DFT results

Formula & Space group & Case & Functional & a-axis lattice constant [Å] & Lattice parameter b [Å] & Lattice parameter c [Å] & Mean separation between the doped site and its nearest neighbour (NN) [Å] & ΔV$_{atom}$/V$_{atom}$ [%] \\
\hline
M-YTaO4 & C2/c & C substituting for O (3-fold site), 12.5% C & hybrid DFT (HSE06) & 7.223 & 11.18 & 5.118 & 2.115 & 3.244 \\